Simulation summary

- B-tantala, boron incorporated on the oxygen sublattice (B_O), Wyckoff position 8f, coordinated by 2 Ta at 1.92 Å on average: DFT-HSE06 (remark: this charge state isn't settled) shortest B–O bond length, q = -2 1.44 Å, distance of the B atom from the lattice site, charge -2 1.30 Å